DFT results

r²SCAN+rVV10//rev-vdW-DF2 run on CH₂CHCCH adsorbate on Mo(321) (remark: the same calculation in rev-vdW-DF2 missed its lab check on binding energies) finished: harmonic ΔG_ads at 200 °C, 10 Pa = -4.03 eV, harmonic ΔG_ads at 300 °C, 10 Pa = -3.72 eV, harmonic ΔG_ads at 400 °C, 10 Pa = -3.41 eV
rev-vdW-DF2 run on Zn(C₂H₅)Cl adsorbate on Ir(111) (remark: this method missed its lab check on binding energies; a bond is so stretched that an adsorbate may be little more than its pieces; some starts fell apart, so it may be short-lived) finished: harmonic ΔG_ads at 200 °C, 10 Pa = -0.42 eV, harmonic ΔG_ads at 300 °C, 10 Pa = -0.19 eV, harmonic ΔG_ads at 400 °C, 10 Pa = 0.04 eV